Relaxed structures from a DFT study of Ge on Ga's site at the perfect basal screw dislocation in GaN (P63mc)

They can include metastable forms and reference structures, such as a clean host or a free molecule. Learned potentials proposed many of the starting structures, and made any amorphous part.

The defect in the dipole's cell (Ga287GeN288, charge +1), relaxed in r2SCAN:
576
Lattice="16.6421 -15.5336 1.5917 16.5744 15.5336 -1.592 0 0 12.7345" pbc="T T T"
N 23.271 7.444 -0.68
Ga 10.368 8.086 -0.622
N 12.208 7.455 -0.469
Ga 21.433 8.096 -0.509
N 21.438 10.046 -0.489
Ga 12.214 10.67 -0.482
N 21.432 4.876 -0.396
Ga 12.221 5.503 -0.411
N 17.742 7.46 -0.401
Ga 15.901 8.094 -0.393
N 15.903 10.043 -0.396
Ga 17.742 10.683 -0.39
N 15.908 4.866 -0.306
Ga 17.741 5.512 -0.315
N 17.737 12.633 -0.316
Ga 15.9 13.267 -0.292
N 12.206 2.265 -0.177
Ga 21.398 2.933 -0.225
N 17.723 2.273 -0.126
Ga 15.89 2.917 -0.137
N 15.932 -0.317 0.142
Ga 17.756 0.328 0.118
N 21.447 -0.318 0.213
Ga 12.24 0.32 0.187
N 3.862 2.278 0.214
Ga 29.749 2.916 0.199
N 17.769 -2.902 0.331
Ga 15.927 -2.268 0.306
Ga 23.245 0.363 0.284
N 25.998 2.254 0.342
N 12.246 -2.916 0.396
Ga 21.458 -2.272 0.43
N 10.431 -0.321 0.384
Ga 10.413 -2.265 0.539
N 23.298 -2.884 0.625
Ga 7.611 2.906 0.567
N 7.615 4.857 0.617
Ga 26.055 5.499 0.635
N 10.405 -5.496 0.659
Ga 23.308 -4.849 0.66
N 27.013 -5.491 0.943
Ga 6.702 -4.843 0.945
Ga 24.204 8.092 0.89
N 6.692 -2.89 0.971
Ga 24.219 2.915 1.05
N 24.225 4.857 0.992
Ga 9.445 5.493 0.97
N 9.433 7.448 0.956
Ga 27.023 -2.265 1.065
N 20.504 7.463 1.098
Ga 13.138 8.089 1.13
N 13.14 10.038 1.114
Ga 20.507 10.684 1.12
N 28.852 -2.914 1.207
Ga 4.856 -2.267 1.181
N 27.039 -0.318 1.218
N 9.394 2.252 1.249
N 13.15 4.863 1.205
Ga 20.5 5.519 1.197
N 14.978 7.456 1.199
Ga 18.663 8.099 1.184
N 18.667 10.048 1.193
Ga 14.979 10.677 1.197
Ga 6.646 0.354 1.325
N 18.667 4.873 1.282
Ga 14.984 5.506 1.272
N 14.976 12.626 1.284
Ga 18.661 13.27 1.284
N 4.839 -0.316 1.397
Ga 28.858 0.32 1.417
N 20.468 2.275 1.4
Ga 13.135 2.915 1.405
Ga 18.642 2.925 1.444
N 32.539 -0.316 1.462
Ga 1.152 0.331 1.487
N 14.97 2.272 1.469
N 15.003 -13.262 1.729
N 18.686 -0.316 1.736
Ga 15 0.324 1.716
Ga 18.682 -12.61 1.758
N 13.177 -0.321 1.794
Ga 20.504 0.341 1.755
N 28.813 2.264 1.779
Ga 4.796 2.929 1.846
N 18.699 -10.659 1.918
Ga 15.018 -10.028 1.926
N 15.009 -2.907 1.913
Ga 18.689 -2.268 1.916
Ga 26.994 2.914 1.943
N 13.181 -10.673 1.991
Ga 20.536 -10.02 2.005
N 15.009 -8.079 1.998
Ga 18.695 -7.439 2.014
N 18.698 -5.486 2.005
Ga 15.008 -4.857 2
N 20.53 -2.9 2.019
Ga 13.17 -2.269 1.961
N 24.298 -0.308 1.996
Ga 9.446 0.323 1.967
N 6.591 2.246 2.031
N 20.535 -8.069 2.101
Ga 13.17 -7.443 2.066
N 13.171 -5.496 2.081
Ga 20.537 -4.856 2.079
N 9.466 -8.087 2.24
N 9.464 -2.903 2.172
Ga 24.251 -2.259 2.229
N 26.998 4.852 2.184
Ga 6.665 5.492 2.198
Ga 24.238 -7.447 2.306
N 24.244 -5.487 2.272
Ga 9.473 -4.852 2.264
N 7.635 -5.49 2.514
Ga 26.083 -4.855 2.523
N 23.271 7.448 2.504
N 26.071 -2.9 2.613
Ga 7.641 -2.252 2.553
N 10.391 4.855 2.603
Ga 23.272 5.5 2.593
Ga 10.369 8.084 2.561
N 12.209 7.454 2.715
Ga 21.433 8.098 2.675
N 21.438 10.048 2.696
Ga 12.215 10.669 2.701
N 3.924 -2.899 2.773
Ga 29.783 -2.272 2.827
N 7.689 -0.308 2.764
Ga 26.063 0.323 2.817
N 23.197 2.244 2.759
Ga 10.379 2.91 2.839
N 21.433 4.879 2.787
Ga 12.222 5.502 2.773
N 17.741 7.46 2.783
Ga 15.901 8.094 2.791
N 15.903 10.044 2.788
Ga 17.742 10.683 2.793
Ga 21.399 2.933 2.949
N 15.908 4.867 2.877
Ga 17.741 5.512 2.868
N 17.736 12.633 2.868
Ga 15.899 13.267 2.892
N 29.786 -0.322 2.993
Ga 3.903 0.342 3.038
N 12.206 2.266 3.007
Ga 15.891 2.918 3.046
N 2.078 -0.313 3.054
Ga 31.614 0.324 3.071
N 17.725 2.275 3.057
N 17.759 -13.257 3.327
Ga 15.93 -12.616 3.336
N 15.928 -0.317 3.327
Ga 17.752 0.329 3.302
N 21.45 -0.319 3.391
Ga 12.241 0.32 3.371
Ga 23.251 0.353 3.439
N 3.862 2.278 3.398
Ga 29.75 2.916 3.381
N 15.939 -10.667 3.504
Ga 17.776 -10.024 3.515
N 17.769 -2.902 3.515
Ga 15.928 -2.267 3.49
N 26.003 2.249 3.53
N 21.465 -10.653 3.598
Ga 12.258 -10.029 3.607
N 17.772 -8.073 3.599
Ga 15.932 -7.441 3.59
N 15.933 -5.491 3.593
Ga 17.771 -4.854 3.588
N 12.247 -2.915 3.58
Ga 21.462 -2.273 3.609
N 10.431 -0.321 3.568
N 12.241 -8.082 3.665
Ga 21.467 -7.442 3.707
N 21.471 -5.486 3.686
Ga 12.244 -4.861 3.679
Ga 10.413 -2.265 3.723
Ga 10.402 -7.444 3.817
N 10.405 -5.496 3.843
Ga 23.31 -4.849 3.842
N 23.302 -2.887 3.813
Ga 7.611 2.906 3.751
N 7.615 4.857 3.8
Ga 26.057 5.498 3.817
N 23.304 -8.085 3.876
N 27.015 -5.495 4.127
Ga 6.702 -4.843 4.129
N 9.433 7.447 4.14
Ga 24.205 8.092 4.074
N 6.692 -2.89 4.155
Ga 27.028 -2.271 4.246
Ga 24.228 2.913 4.203
N 24.225 4.855 4.174
Ga 9.445 5.492 4.154
N 20.504 7.464 4.282
Ga 13.138 8.088 4.314
N 13.141 10.038 4.299
Ga 20.507 10.683 4.304
N 28.856 -2.916 4.391
Ga 4.856 -2.267 4.365
N 27.042 -0.323 4.399
N 9.394 2.252 4.433
N 13.15 4.862 4.389
Ga 20.501 5.52 4.379
N 14.979 7.456 4.383
Ga 18.663 8.1 4.368
N 18.666 10.048 4.377
Ga 14.98 10.677 4.381
Ga 6.646 0.354 4.508
N 18.668 4.874 4.466
Ga 14.984 5.505 4.456
N 14.976 12.627 4.468
Ga 18.66 13.27 4.468
N 4.839 -0.316 4.581
N 32.536 -0.316 4.647
Ga 28.857 0.318 4.598
N 20.472 2.277 4.582
Ga 13.136 2.915 4.589
Ga 18.644 2.926 4.626
Ga 1.15 0.33 4.671
N 14.972 2.272 4.653
N 15.004 -13.262 4.912
Ga 18.681 -12.61 4.942
N 18.686 -0.316 4.92
Ga 15 0.324 4.902
Ga 20.501 0.342 4.924
N 13.178 -0.321 4.979
N 28.817 2.262 4.962
Ga 4.796 2.929 5.03
N 18.699 -10.659 5.101
Ga 15.018 -10.028 5.11
N 15.009 -2.907 5.097
Ga 13.17 -2.269 5.145
Ga 18.691 -2.268 5.098
Ga 27 2.914 5.12
N 13.182 -10.673 5.175
Ga 20.536 -10.019 5.188
N 15.009 -8.079 5.182
Ga 13.17 -7.444 5.25
Ga 18.695 -7.438 5.198
N 18.698 -5.486 5.189
Ga 15.009 -4.857 5.183
N 20.533 -2.9 5.202
N 24.306 -0.313 5.207
Ga 9.446 0.323 5.15
N 6.591 2.246 5.215
N 20.535 -8.068 5.284
N 13.172 -5.497 5.265
Ga 20.537 -4.856 5.26
N 9.466 -8.088 5.423
Ga 9.473 -4.852 5.448
N 9.464 -2.903 5.356
Ga 24.255 -2.262 5.414
N 26.999 4.851 5.367
Ga 6.665 5.491 5.381
Ga 24.238 -7.448 5.489
N 24.245 -5.488 5.456
N 7.635 -5.49 5.699
Ga 26.085 -4.859 5.706
Ga 7.641 -2.252 5.736
N 23.272 7.443 5.689
Ga 10.369 8.083 5.745
N 26.075 -2.904 5.798
N 10.391 4.855 5.786
Ga 23.273 5.495 5.774
N 7.689 -0.308 5.948
N 23.194 2.246 5.947
N 12.21 7.453 5.898
Ga 21.434 8.095 5.86
N 21.438 10.045 5.88
Ga 12.215 10.668 5.885
N 3.923 -2.899 5.957
Ga 29.783 -2.273 6.01
Ga 26.067 0.318 5.992
Ga 10.379 2.91 6.022
N 21.434 4.88 5.971
Ga 12.222 5.502 5.956
N 17.742 7.46 5.968
Ga 15.901 8.094 5.975
N 15.903 10.043 5.972
Ga 17.742 10.683 5.977
Ga 21.398 2.939 6.132
N 15.91 4.867 6.062
Ga 17.743 5.513 6.052
N 17.736 12.633 6.052
Ga 15.898 13.267 6.076
N 2.078 -0.314 6.238
N 29.78 -0.322 6.179
Ga 3.903 0.342 6.222
N 12.206 2.266 6.19
N 17.73 2.276 6.242
Ga 15.893 2.918 6.23
Ga 31.61 0.323 6.256
N 17.758 -13.257 6.511
Ga 15.929 -12.617 6.52
N 15.932 -0.316 6.513
Ga 17.756 0.33 6.486
N 21.443 -0.321 6.572
Ga 12.241 0.32 6.555
Ga 23.227 0.364 6.595
N 3.861 2.278 6.581
Ga 29.749 2.914 6.565
N 15.939 -10.668 6.688
Ga 17.775 -10.024 6.699
N 17.771 -2.9 6.699
Ga 15.928 -2.267 6.673
N 26.018 2.244 6.714
N 21.465 -10.653 6.781
Ga 12.259 -10.03 6.791
N 12.241 -8.082 6.849
N 17.772 -8.073 6.782
Ga 15.932 -7.441 6.774
N 15.934 -5.49 6.777
Ga 17.771 -4.854 6.771
N 12.246 -2.916 6.763
Ga 21.464 -2.277 6.79
N 10.431 -0.321 6.751
Ga 21.466 -7.442 6.89
N 21.471 -5.484 6.87
Ga 12.244 -4.862 6.862
Ga 10.413 -2.265 6.906
Ga 7.611 2.906 6.934
Ga 10.402 -7.445 7
N 10.405 -5.497 7.027
Ga 23.311 -4.852 7.026
N 23.305 -2.887 7.001
N 7.615 4.858 6.984
Ga 26.062 5.498 7.001
N 23.304 -8.086 7.059
N 27.016 -5.496 7.312
Ga 6.702 -4.843 7.312
N 6.692 -2.89 7.339
Ga 9.446 5.492 7.338
N 9.434 7.447 7.324
Ga 24.204 8.091 7.258
Ga 27.026 -2.274 7.43
Ga 24.266 2.912 7.354
N 24.227 4.844 7.361
Ga 4.856 -2.267 7.549
N 20.505 7.459 7.468
Ga 13.138 8.088 7.498
N 13.14 10.038 7.483
Ga 20.507 10.683 7.487
N 28.855 -2.915 7.576
N 27.023 -0.324 7.592
N 9.394 2.252 7.616
N 13.15 4.863 7.573
Ga 14.984 5.506 7.639
Ga 20.505 5.514 7.567
N 14.978 7.456 7.567
Ga 18.664 8.098 7.552
N 18.667 10.046 7.56
Ga 14.979 10.676 7.565
Ga 6.646 0.354 7.692
N 18.67 4.873 7.651
N 14.975 12.627 7.652
Ga 18.661 13.27 7.651
N 4.839 -0.316 7.765
N 32.535 -0.317 7.83
Ga 28.85 0.317 7.783
N 14.971 2.272 7.836
N 20.478 2.278 7.77
Ga 13.136 2.915 7.772
Ga 18.644 2.927 7.812
Ga 1.15 0.33 7.855
N 15.003 -13.263 8.096
Ga 18.681 -12.61 8.125
N 18.696 -0.315 8.11
Ga 15 0.324 8.085
Ga 20.503 0.35 8.099
N 28.814 2.261 8.148
N 13.178 -0.321 8.162
Ga 4.796 2.929 8.213
N 18.698 -10.659 8.285
Ga 15.018 -10.029 8.293
N 15.009 -2.907 8.281
Ga 13.17 -2.269 8.329
Ga 18.689 -2.269 8.283
Ga 9.446 0.323 8.334
Ga 26.999 2.916 8.315
N 13.181 -10.674 8.359
Ga 20.535 -10.02 8.371
N 15.009 -8.079 8.365
Ga 13.17 -7.444 8.433
Ga 18.695 -7.438 8.381
N 13.172 -5.497 8.448
N 18.699 -5.485 8.372
Ga 15.009 -4.857 8.367
Ga 20.537 -4.858 8.445
N 20.534 -2.894 8.388
N 6.591 2.247 8.398
N 20.535 -8.069 8.467
N 9.464 -2.904 8.54
N 24.274 -0.314 8.452
N 9.466 -8.09 8.607
N 24.246 -5.491 8.639
Ga 9.473 -4.852 8.632
Ga 24.255 -2.291 8.606
N 26.999 4.852 8.553
Ga 6.665 5.491 8.566
Ga 24.239 -7.452 8.672
N 7.635 -5.492 8.882
Ga 26.086 -4.863 8.891
Ga 7.641 -2.252 8.92
N 23.271 7.439 8.871
Ga 10.368 8.084 8.93
N 26.074 -2.905 8.983
N 10.391 4.855 8.97
Ga 23.275 5.491 8.962
Ga 21.435 8.096 9.043
N 3.924 -2.899 9.14
N 7.688 -0.308 9.131
Ga 12.222 5.502 9.14
N 12.209 7.454 9.082
N 21.439 10.046 9.063
Ga 12.214 10.669 9.07
Ga 29.782 -2.273 9.195
Ga 26.088 0.33 9.2
N 23.178 2.159 9.212
Ga 10.379 2.91 9.206
N 15.909 4.867 9.245
N 21.441 4.858 9.157
Ga 17.742 5.512 9.236
N 17.741 7.459 9.151
Ga 15.901 8.094 9.159
N 15.903 10.043 9.155
Ga 17.742 10.683 9.161
N 17.737 12.632 9.235
Ga 21.384 2.918 9.341
Ga 15.899 13.267 9.26
N 2.078 -0.314 9.421
N 29.778 -0.322 9.362
Ga 3.903 0.342 9.405
Ga 31.61 0.323 9.438
N 12.206 2.265 9.373
N 17.727 2.276 9.424
Ga 15.891 2.918 9.413
N 17.758 -13.257 9.695
Ga 15.929 -12.617 9.703
N 15.932 -0.317 9.694
Ga 12.24 0.32 9.738
Ga 17.755 0.331 9.671
Ga 29.75 2.915 9.749
N 21.498 -0.313 9.768
Ge 23.255 0.337 9.827
N 3.861 2.278 9.765
N 15.939 -10.668 9.872
Ga 17.775 -10.024 9.882
N 12.246 -2.916 9.947
N 17.769 -2.902 9.881
Ga 15.927 -2.267 9.857
N 10.431 -0.321 9.935
N 25.997 2.25 9.9
N 21.464 -10.653 9.965
Ga 12.26 -10.029 9.975
N 12.241 -8.082 10.033
N 17.772 -8.073 9.966
Ga 15.931 -7.441 9.957
N 15.934 -5.491 9.96
Ga 12.244 -4.862 10.046
Ga 17.77 -4.855 9.955
Ga 21.464 -2.301 9.981
Ga 21.465 -7.445 10.074
N 21.468 -5.488 10.054
Ga 10.413 -2.265 10.09
Ga 7.611 2.906 10.118
N 23.304 -8.085 10.244
Ga 10.401 -7.446 10.185
N 10.405 -5.497 10.21
Ga 23.309 -4.868 10.211
N 23.297 -2.907 10.179
N 7.615 4.857 10.168
Ga 26.055 5.496 10.184
Ga 24.204 8.091 10.441
N 27.013 -5.493 10.498
Ga 6.702 -4.843 10.496
N 6.692 -2.89 10.522
N 24.221 4.844 10.541
Ga 9.446 5.492 10.522
N 9.433 7.447 10.508
Ga 27.025 -2.271 10.618
Ga 24.229 2.909 10.627
N 20.505 7.459 10.648
Ga 4.856 -2.267 10.732
Ga 20.503 5.514 10.749
Ga 13.138 8.089 10.681
Ga 18.664 8.098 10.735
N 13.14 10.039 10.666
N 18.668 10.046 10.744
Ga 14.98 10.677 10.749
Ga 20.507 10.684 10.671
N 28.852 -2.915 10.761
N 27.034 -0.321 10.787
N 9.394 2.252 10.8
N 13.15 4.863 10.756
N 18.669 4.871 10.833
Ga 14.984 5.506 10.823
N 14.978 7.456 10.75
N 14.976 12.626 10.835
Ga 18.661 13.27 10.835
N 4.839 -0.316 10.948
Ga 6.646 0.354 10.875
N 32.536 -0.316 11.012
Ga 1.151 0.33 11.038
Ga 28.859 0.319 10.972
N 14.97 2.272 11.019
N 20.462 2.268 10.961
Ga 13.135 2.915 10.956
Ga 18.637 2.924 10.998
N 15.003 -13.263 11.28
Ga 18.681 -12.61 11.309
N 13.177 -0.321 11.345
N 18.697 -0.318 11.282
Ga 14.999 0.324 11.268
Ga 20.507 0.342 11.324
N 28.814 2.263 11.331
Ga 4.796 2.929 11.397
N 13.182 -10.674 11.543
N 18.698 -10.659 11.468
Ga 15.019 -10.029 11.477
N 15.009 -8.079 11.549
N 15.009 -2.908 11.464
Ga 13.169 -2.27 11.512
Ga 18.688 -2.271 11.466
N 24.228 -0.289 11.5
Ga 9.446 0.323 11.517
Ga 26.999 2.922 11.492
Ga 20.535 -10.02 11.556
Ga 13.17 -7.443 11.617
Ga 18.694 -7.439 11.565
N 13.172 -5.496 11.632
N 18.697 -5.486 11.556
Ga 15.008 -4.857 11.55
Ga 20.536 -4.859 11.631
N 20.53 -2.899 11.57
N 6.592 2.246 11.582
N 20.535 -8.069 11.652
N 9.464 -2.903 11.723
N 26.998 4.856 11.735
Ga 6.665 5.491 11.75
N 9.465 -8.09 11.79
N 24.243 -5.491 11.826
Ga 9.473 -4.852 11.815
Ga 24.235 -2.269 11.771
Ga 24.238 -7.451 11.858
N 7.635 -5.492 12.065
Ga 26.079 -4.853 12.075
Ga 7.641 -2.252 12.104
Ga 23.271 5.496 12.146
N 26.058 -2.889 12.164
N 10.391 4.855 12.154
N 3.924 -2.899 12.324
N 7.688 -0.308 12.315
N 23.198 2.247 12.329
Ga 29.784 -2.271 12.379
Ga 26.078 0.35 12.376
Ga 10.379 2.91 12.39
N 29.787 -0.322 12.546
N 2.079 -0.313 12.604
Ga 3.903 0.342 12.589
Ga 31.614 0.324 12.622
N 17.758 -13.257 12.878
Ga 15.929 -12.617 12.887
N 15.939 -10.667 13.055
N 21.465 -10.653 13.149
Ga 17.775 -10.024 13.066
N 17.771 -8.073 13.15
Ga 15.931 -7.441 13.141
N 15.933 -5.491 13.144
Ga 17.77 -4.855 13.14
Ga 12.259 -10.028 13.158
N 12.241 -8.081 13.216
N 21.47 -5.485 13.238
Ga 12.244 -4.862 13.229
Ga 21.466 -7.442 13.258
N 23.304 -8.086 13.428
Ga 10.401 -7.445 13.368
